Compound, Space group, System, Method, Remark, Result
WSnTe4, P-6m2, -, rev-vdW-DF2, -, electronic DOS in a window of about ±0.2 eV centered on the Fermi energy 0.389 states/eV per atom
aluminium antimonide, R-3m, at 2 GPa, revTPSS, -, electronic DOS in a window of about ±0.2 eV centered on the Fermi energy 0.508 states/eV per atom; average Fermi velocity 14.16 10⁵ m/s
W5Ni, Cmmm, at 7.5 GPa, LAK, -, electronic DOS in a window of about ±0.2 eV centered on the Fermi energy 0.591 states/eV per atom
HfMoN2, P-3m1, -, PBEsol+SOC, doubtful, electronic DOS in a window of about ±0.2 eV centered on the Fermi energy 0.262 states/eV per atom
Zr2CrSi6, C222, -, DFT (LDA), "doubtful: the average over energy may be far from the value at the Fermi level itself, and can even change the other way", electronic DOS in a window of about ±0.2 eV centered on the Fermi energy 0.348 states/eV per atom
GaAlNAs, P3m1, -, DFT (r2SCAN), -, electronic DOS in a window of about ±0.2 eV centered on the Fermi energy 0.087 states/eV per atom
vanadium(II) selenide, P63/mmc, -, WC, not the ground state, electronic DOS in a window of about ±0.2 eV centered on the Fermi energy 0.807 states/eV per atom; average Fermi velocity 2.315 10⁵ m/s; spin polarization around the Fermi energy 54.73 %; largest on-site spin moment 1.834 μ_B
PtCu5Al2, R-3m, at 4 GPa, DFT (r2SCAN), -, electronic DOS in a window of about ±0.2 eV centered on the Fermi energy 0.240 states/eV per atom
In4ISe2S, Cm, at 2 GPa, LDA (VWN), -, electronic DOS in a window of about ±0.2 eV centered on the Fermi energy 0.431 states/eV per atom
SrZnOsO4, I4mm, at 3 GPa, AM05, -, electronic DOS in a window of about ±0.2 eV centered on the Fermi energy 0.423 states/eV per atom
Ta2Nb2C3, I4/mmm, on the lattice of Cr2Nb2C3, DFT-PBEsol, -, electronic DOS in a window of about ±0.2 eV centered on the Fermi energy 0.367 states/eV per atom
Hf2CSi, Imm2, -, WC, -, electronic DOS in a window of about ±0.2 eV centered on the Fermi energy 0.731 states/eV per atom; average Fermi velocity 3.310 10⁵ m/s
TiW, Cmmm, -1% biaxial strain in the (001) plane, revPBE, -, electronic DOS in a window of about ±0.2 eV centered on the Fermi energy 1.439 states/eV per atom; average Fermi velocity 3.961 10⁵ m/s; average in-plane stress (tensile positive) -3.090 GPa
TiReS4, -, atomically thin sheet, PBEsol+SOC, -, electronic DOS in a window of about ±0.2 eV centered on the Fermi energy 0.318 states/eV per atom
germanium(IV) oxide, Fm-3m, -, DFT-PBEsol, -, electronic DOS in a window of about ±0.2 eV centered on the Fermi energy 0.026 states/eV per atom; relative total energy (Pccn phase taken as zero) 446.4 meV per atom
NiCuAl2, P4/mmm, "-4.5% biaxial strain in the (110) plane, other dimensions held", PBE+D2, -, electronic DOS in a window of about ±0.2 eV centered on the Fermi energy 0.224 states/eV per atom; average Fermi velocity 9.204 10⁵ m/s